Computed values

* K2PtAs2 [Cmcm], on the lattice of K2PtP2: PBEsol lowest zone-centre optic mode frequency (negative when imaginary) 26.25 cm⁻¹